Calculated properties

Co3Pt5 (P4/mmm) by PBEsol+DMFT → calculated E_gap 0.0 eV
In1 Ru2 Ta1 (P4/mmm), (110) surface plane, 9.0 Å slab by HLE16 → calculated E_gap 0.0 eV
La10In3Sb3 (P-62m), neutral In-on-La antisite (14-fold site), 32-atom cell, from the pure elements by PET-OMat-S (machine-learned potential) → E_f 0.5 eV
BaCo2P4 (I4/mmm) by SG4 → mean atomic volume 17 A^3/atom
Mg5RhAg (P4/mmm), Ni substituting for Rh, 1 in 4 by r²SCAN → substitutional energy 1.2 eV
Cu4 Hf3 Si2 (P-62m) by HSE06 → electronic density of states near the Fermi level (within about 0.4 eV) 0.257 states/eV per atom
Mo7 V1 (P4/mmm) by PBEsol → lattice parameter along the a axis 4.394 Å, lattice parameter c 6.219 Å
Au1 In1 Ni2 (P4/mmm) by AM05 (remark: doubtful: the average over energy may be far from the value at the Fermi level itself, and can even change the other way) → electronic density of states near the Fermi level (within about 0.4 eV) 0.588 states/eV per atom
Co3 Fe1 Y2 (P63/mmc) by PBEsol → elastic constant C13 85.07 GPa, elastic constant C33 183.6 GPa, elastic constant C44 29.64 GPa, largest local spin magnetic moment μ_spin 2.190 Bohr magnetons, Poisson's ratio νH in the Hill approximation 0.364, isotropic aggregate VP 4.671 km/s
HgGe2S2 (R-3m) by PET-OMAD-S (machine-learned potential) → heat of formation -0.2 eV atom⁻¹
Co1 Si2 W1 Zr1 (I-4m2), substitutional Mn impurity at the W site (Mn_W), sublattice concentration 1/5 by PBEsol → substitutional energy -1.5 eV
Hf1 Pd4 Zn5 (P4/mmm), (101) surface plane, 6.0 Å slab by WC → calculated E_gap 0.0 eV
Cs1 Cu1 Se4 (P212121), neutral Cu vacancy defect (Vac_Cu), 48 atoms per supercell by DD-r2SCANH → calculated largest energy gap near the Fermi level 0.721 eV, largest local spin magnetic moment μ_spin 0.096 Bohr magnetons
AgNiO2 (C2/c) by r²SCAN → lattice parameter along the a axis 12.66 Å, lattice parameter b 2.914 Å, lattice parameter c 5.216 Å, density 7.238 g cm⁻³, average nearest-neighbor distance 1.933 Å, conventional unit cell angle β 108.8 °
S5 Sc6 Se1 (C2/m) by r²SCAN → lattice parameter along the a axis 6.431 Å, lattice parameter b 11.14 Å, lattice parameter c 6.442 Å, density 3.884 g cm⁻³, average nearest-neighbor distance 2.573 Å, conventional unit cell angle β 109.5 °
Hf3 S10 Ta1 V1 (P3m1), neutral vanadium antisite on the Hf site (site 1 of 3), 45 atoms per supercell by PBEsol+DMFT → highest long-lived on-site d-electron moment in the paramagnetic (PM) phase 1.645 Bohr magnetons, maximum instantaneous local moment of a d shell 2.173 Bohr magnetons